1. cubic diamond (carbon), C-vacancy-assisted migration of C-site S, path: the lowest for long-range travel, charge 0: DFT (PBEsol) migration barrier 7.64 eV
2. ZrB₂ (zirconium diboride) (space group P6/mmm, #191), vacancy-mediated migration of Ir, Zr-site substitutional–vacancy pair, vacancy also on the Zr site: PBEsol on r²SCAN geometries (remark: not checked against measurements; activation energies built on it missed their lab check) migration barrier (within the (001) plane) 5.02 eV, upper bound on the migration barrier (in all three dimensions) 7.40 eV, top of the highest hop in which the guest moves (above the lowest guest-vacancy pair) 3.05 eV
3. Ti₅Si₃ (pentatitanium trisilicide) (space group P6₃/mcm, #193), vacancy-mediated migration of Zr, Ti-site substitutional–vacancy pair, vacancy also on the Ti site: optB86b-vdW on r²SCAN geometries (remark: not checked against measurements; a structure wasn't relaxed in its final electronic state; activation energies built on it missed their lab check) migration barrier (along [001]) 2.80 eV, upper bound on the migration barrier (in all three dimensions) 3.65 eV, top of the highest hop in which the guest moves (above the lowest guest-vacancy pair) 2.56 eV
4. MoP (molybdenum phosphide) (space group P6̄m2, #187), vacancy-mediated migration of Sc, Mo-site substitutional–vacancy pair, vacancy also on the Mo site: optB86b-vdW on r²SCAN geometries (remark: not checked against measurements; a structure wasn't relaxed in its final electronic state; activation energies built on it missed their lab check) migration barrier (within the (001) plane) 3.95 eV, upper bound on the migration barrier (in all three dimensions) 5.42 eV, top of the highest hop in which the guest moves (above the lowest guest-vacancy pair) 2.16 eV
5. Ta4N3 (space group I4/mmm), Cu migration by the interstitial mechanism, vacancy-ordered rock-salt structure: RPBE on r²SCAN geometries (remark: not checked against measurements; a lower path may be missing) migration barrier (within the (001) plane) 4.02 eV, upper bound on the migration barrier (in all three dimensions) 4.24 eV, solution energy at the highest saddle (against bulk Cu) 7.37 eV
6. cubic scandium oxide (space group Ia3̄, #206), Sc-vacancy-assisted migration of Sc-site Zn, path: the lowest for long-range travel, charge -4: hybrid DFT (HSE06) (remark: the pair may not be bound; not checked against measurements) migration barrier 2.40 eV
7. Os (osmium) (space group P6₃/mmc, #194), vacancy-mediated migration of Cd, Os-site substitutional–vacancy pair, vacancy also on the Os site: PBEsol on r²SCAN geometries (remark: not checked against measurements) migration barrier (within the (001) plane) 3.27 eV, upper bound on the migration barrier (in all three dimensions) 3.44 eV, top of the highest hop in which the guest moves (above the lowest guest-vacancy pair) 1.28 eV, solute-vacancy binding energy (positive if they attract) 0.68 eV
8. CoSi₂ (cobalt disilicide) (space group Fm3̄m, #225), vacancy-mediated migration of In, Si-site substitutional–vacancy pair, vacancy also on the Si site: PBEsol on r²SCAN geometries (remark: not checked against measurements; activation energies built on it missed their lab check) migration barrier (within the (1-11) plane) 1.58 eV, upper bound on the migration barrier (in all three dimensions) 1.58 eV, top of the highest hop in which the guest moves (above the lowest guest-vacancy pair) 1.58 eV